Computed values

According to PBE, cubic VPbO3 (spin polarization neglected) has a density of states within about 0.4 eV of the Fermi energy of 0.385 states/eV per atom. At the PET-OMat-S (machine-learned potential) level, GeSb2Se2Te2 (No. 44) shows a softest optical mode frequency at q = 0 (negative if unstable) of -76.55 1/cm. At the r²SCAN level, KBiTi2O6 (P4/mmm) (at 5 GPa) shows a volume of 12 Å^3/atom. According to r²SCAN, M'-LuTaO4 (P2/c) has a hole effective mass m_h* harmonically averaged over directions of 2.033 m0. At the PET-OMat-S (machine-learned potential) level, PdNaSi2 (No. 63) shows a volume of 18 Å^3/atom. At the LDA level, Al2NP (No. 160) shows an elastic modulus C44 of 53.88 GPa. According to PET-OMat-S (machine-learned potential), Al8Co4Sc (No. 139) has an E_form of -0.5 eV/atom. According to PBEsol, Cs2AgYCl6 (Fm-3m) (+4.5% uniaxial strain along [001]) has a volume of 30 Å^3/atom. According to LDA, zinc diselenide (ZnSe2) (No. 194) (remark: doubtful) has a density of states within about 0.2 eV of the Fermi energy of 0.641 states/eV per atom. According to PBE, rhombohedral BaTiO3 (R3m) (-1.2% biaxial strain in the (0001) plane) has an E_strained − E_unstrained of 3.866 meV/atom and a half-trace of the in-plane stress tensor (compression negative) of -3.661 GPa. According to rSCAN, a 2D sheet of In2TeSe (under an in-plane biaxial strain of +1%) (remark: doubtful) has an electron affinity χ of 4.4 eV. At the PBE level, ZnHgS2 (No. 186) shows an effective mass of electrons of 0.07 m0. At the PBEsol level, In2Zr4BO (No. 164) (under an applied pressure of 8 GPa) shows a volume of 17 Å^3/atom. According to LDA, magnesium hafnate (MgHfO3) (No. 99) (remark: without LO-TO splitting) has an ω_max(Γ) of 675 1/cm. At the PBEsol level, CoPdOS (No. 160) (under uniaxial strain of +2.4% in the [0001] direction) shows a lattice parameter a of 2.990 angstrom, a length of lattice vector c of 19.53 angstrom, a ρ of 7.034 g/cm3, an average nearest-neighbor distance ⟨d_NN⟩ of 2.035 angstrom, a shortest center-to-vertex distance in the O coordination polyhedron of 2.009 angstrom and a longest center-to-vertex distance in the O coordination polyhedron of 2.009 angstrom. According to optB88-vdW, ZrHf2Se5Te (No. 8) (biaxially strained by -1.5% in the (100) plane) (remark: doubtful) has a density of states within about 0.2 eV of the Fermi energy of 0.080 states/eV per atom.